DFT results

Formula, System, Functional, Remark, Result
"SiHCl₃ adsorbed on Si₀.₅Ge₀.₅(100) with OH on the Si and H on the Ge of each dimer, on alternate sides of the row", "molecular adsorption, coverage 0.82 nm⁻²", r²SCAN+rVV10, "one random arrangement of the alloy; at best metastable, as a reacted form is lower in r2SCAN+rVV10", d_min(H···Cl) for O-H···Cl hydrogen bonds donated by the surface 2.35 Å; largest change in d(Si–Cl) from the free to the adsorbed molecule 0.031 Å; largest change in d(Si–H) from the free to the adsorbed molecule -0.003 Å
H₂O₂/chlorinated m-HfO₂(1̄11) with 2.3 terminal + 6.9 bridging Cl nm⁻², "molecular adsorption, coverage 0.76 nm⁻²", r²SCAN+rVV10, -, shortest donor-H-to-acceptor distance in O-H···Cl hydrogen bonds from the adsorbate 2.25 Å; largest change in d(O–H) from the free to the adsorbed molecule 0.014 Å; largest Δd(O-O) on adsorption 0.002 Å